DFT results

Q: What does PBEsol give for rhombohedral CaBiO₃ [R3̄]?
A: The calculated minimum direct band gap is 1.151 eV.

Task: estimate the HSE06+D3(BJ) result for W3NbSe8 [P-6m2] (remark: doubtful: it includes the strain energy of another functional's geometry).
Answer: heat of formation -0.69 eV/atom

Q: What does r2SCAN+D3(BJ) give for monoclinic Pd₂GeO₆ [C2/m]?
A: The heat of formation is -0.90 eV/atom.

Task: estimate the r²SCAN result for La3Cu4In4 [I-43m].
Answer: crystallographic density D_x 7.406 g/cm3, ⟨d_NN⟩ 2.731 Å, unit-cell parameter a 7.973 Å and average nearest-neighbor distance at the 4-coordinate In site 2.676 Å

Task: estimate the HSE06 result for monoclinic Li₂HgGeS₃Se [Cc].
Answer: mean atomic volume 22.4 A^3/atom

Q: What does PBEsol+SOC give for orthorhombic CrSiO₃ [Pmma] (spins up-up-down)?
A: The total magnetic moment per atom is 0.27 μB/atom.

Q: What does LDA give for MoRu2Ni [P4/mmm] (remark: without LO-TO splitting)?
A: The maximum zone-center phonon frequency (no LO-TO splitting) is 223 cm⁻¹.

Q: What does rMS-RPBEl give for trigonal Co₂Al₃ [P3̄m1]?
A: The calculated band-gap energy is 0.00 eV.